Computed values

r2SCAN+rVV10 gives CdMgTe2 [Amm2] a Mg RMS displacement per axis at 0 K of 0.064 Å, a Cd RMS displacement per axis at 0 K of 0.049 Å and a Te RMS displacement per axis at 0 K of 0.045 Å.
r2SCAN + SOC predicts that Pd6Ni2Mn [C2/m] has an orbital moment per Mn atom for M ∥ [0.16 0 1] of 0.011 μ_B, an orbital moment per Ni atom for M ∥ [0.16 0 1] of 0.075 μ_B and a m_orb(Mn) for M ∥ b of 0.016 μ_B.
r2SCAN+rVV10 gives amorphous Sb13Te49S38 a formation energy of 0.027 eV per atom.
r2SCAN with HSE06 band edges gives gadolinium at the strontium position in apatite-type V3Sr5O12F (6h site at (0.01, 0.25, 0.25), under the most favorable growth conditions for the defect) (remark: further charges may be stable) an energy of formation for net charge +1 with the electron chemical potential at the VBM of -3.57 eV and an energy of formation for net charge 0 with the electron chemical potential at the VBM of 1.11 eV.
r2SCAN with HSE06 band edges gives antimony at the tin position in SnSrO3 [Imma] (growth conditions most conducive to defect formation) (remark: further charges may be stable; The perfect crystal gains by a distortion that a defect or a carrier set off in another calculation, so it is probably unstable at 0 K, and these numbers are for the undistorted form) a formation energy for E_F in the middle of the band gap of -1.10 eV.
r2SCAN shifted to the HSE06 gap gives LiO2 [Pbca] an α_dir(589 nm) of 4.6 per μm.
r2SCAN + SOC gives electrons as charge carriers in Bi2Sb2Te3Se3 [R3m] (remark: The undoped crystal's own electrons and holes change the coefficient by 10 μV/K or more up to 10¹⁹ per cm³ at 300 K, up to 10¹⁹ at 600 K and up to 10²⁰ at 900 K, and the second set's often at heavier doping and lower temperature too. Those values, of which some even have their sign reversed, hang on the gap, and on giving electrons and holes the same relaxation time. r2SCAN usually makes a gap too narrow. HSE06 gives these bands a gap of 0.06 eV) a thermopower S with 1e+18 carriers/cm³ at 600 K of 45 μV/K and a thermopower S with 1e+19 carriers/cm³ at 600 K of -18 μV/K.
DFT (r2SCAN) predicts that TiPu3Li4S8 [C2/m] has a minimum titanium–sulfur bond distance d_min of 2.57 Å, a minimum lithium–sulfur bond distance d_min of 2.68 Å and a minimum plutonium–sulfur bond distance d_min of 2.76 Å.